Computed values

crystal, case, theory, remark, "segregation energy at the most stable site, relative to the most stable site in bulk Cu (negative = bound) [eV]"
Co solute at the Σ17(410)[001] STGB in fcc Cu, 1.26 solute atoms per nm², PBEsol, the same calculation in r2SCAN missed its lab check; the functionals disagree on the sign, 0.19